First-principles data

β-SiC, carbon-on-silicon antisite defect adjacent to a boron-for-silicon substitution (CSi–BSi), 3C polytype, charge +1, Cs symmetry; PBEsol at r2SCAN's lattice (remark: the structure may be metastable in r2SCAN); minimum C-C bond distance at the defect site 1.519 angstrom; average B–C bond length over 3 bonds to the defect B 1.632 angstrom
tungstenite (WS$_2$) (P6$_3$/mmc, no. 194), carbon-for-sulfur substitution adjacent to a carbon-for-sulfur substitution (CS–CS), 2H polytype, at the measured lattice, charge -2, D3h symmetry; RPBE; d(C–C) at the defect 1.761 angstrom
hydroxylated α-Al$_2$O$_3$(0001) (5.1 terminal OH/nm², 5.1 bridging OH/nm²), C atom (bonded to 2 C and N) of intact adsorbed aniline, coverage 0.73 per nm²; r2SCAN+rVV10 (remark: at best metastable, as a reacted form is lower; a bond of the surface opens); length of the C–C bond 1.39 angstrom; bond distance R(C–N) 1.45 angstrom; height h above the top non-H atom of the adsorbate-free slab 1.0 angstrom
C (Fd-3m), B on C's site next to interstitial C, charge 0, C1 but nearly Cs symmetry; PBEsol at r2SCAN's lattice; minimum C-C bond distance at the defect site 1.265 angstrom; average B–C bond length over 3 bonds to the defect B 1.557 angstrom